First-principles data

According to PBEsol, BC2As in Pmm2, #25 ((100)-plane biaxial strain: +2%) has a lowest optical phonon frequency at Γ (imaginary shown as negative) of 343.7 cm-1. According to PBE, NaAgO in P-42m, #111 has a lowest optical phonon frequency at Γ (imaginary shown as negative) of 23.10 cm-1. At the PET-MAD-S 1.6 (machine-learned potential) level, NaSr2SiI in P4mm, #99 (sheared by +4.5% between the [100] and [001] axes) shows a lowest optical phonon frequency at Γ (imaginary shown as negative) of 42.50 cm-1. According to SevenNet-0 (machine-learned potential), VNbO4 in Pbcn, #60 has a lowest optical phonon frequency at Γ (imaginary shown as negative) of -81.32 cm-1. At the MACE-MPA-0 (machine-learned potential) level, Fe3PdPt3Ni5 in Pmmm, #47 shows a lowest optical phonon frequency at Γ (imaginary shown as negative) of 82.53 cm-1. According to MACE-MPA-0 (machine-learned potential), Sr2SbNbO6 in Pmm2, #25 (remark: doubtful: it relaxed to a cell whose proportions differ from the given one's by over 8%) has a lowest optical phonon frequency at Γ (imaginary shown as negative) of -110.5 cm-1. At the PBE level, hcp Al in P63/mmc (-2.4% biaxial strain in the (0001) plane, other dimensions held) shows a lowest optical phonon frequency at Γ (imaginary shown as negative) of 147.2 cm-1. According to PBE, HgMgS2 in P3m1, #156 has a lowest optical phonon frequency at Γ (imaginary shown as negative) of 48.20 cm-1. According to PET-MAD-S 1.6 (machine-learned potential), BiNbSe4 in Cmmm, #65 has a lowest optical phonon frequency at Γ (imaginary shown as negative) of -117.0 cm-1. According to PBEsol, Be2CrCo in Fm-3m has a lowest optical phonon frequency at Γ (imaginary shown as negative) of 231.6 cm-1. At the MACE-MPA-0 (machine-learned potential) level, YAgOTe in P3m1 (remark: doubtful: it relaxed to a cell whose proportions differ from the given one's by over 8%) shows a lowest optical phonon frequency at Γ (imaginary shown as negative) of 41.74 cm-1. According to PBEsol, LiPtIn2 in Fm-3m, #225 has a lowest optical phonon frequency at Γ (imaginary shown as negative) of 112.8 cm-1. At the PBEsol level, orthorhombic tridymite (SiO2) in C222_1, #20 ([010] axis strained uniaxially by +3%) shows a lowest optical phonon frequency at Γ (imaginary shown as negative) of 51.98 cm-1, a relative permittivity εr (electronic contribution, averaged over directions) of 2.197 and a directionally averaged long-wavelength refractive index of 1.482. Experimentally, unstrained SiO2 (phase not stated) has an electronic permittivity of 2.37. Experimentally, unstrained SiO2 (quartz) has a refractive index of 1.544 (at 589 nm, uniaxial crystal). According to PBEsol, rutile CoF2 has a lowest optical phonon frequency at Γ (imaginary shown as negative) of 76.28 cm-1. At the PBEsol level, Ag2TaNbO6 in Fm-3m, #225 shows a lowest optical phonon frequency at Γ (imaginary shown as negative) of -155.1 cm-1. According to r2SCAN, Ca2SSe in P-6m2, #187 has a lowest optical phonon frequency at Γ (imaginary shown as negative) of 103.0 cm-1.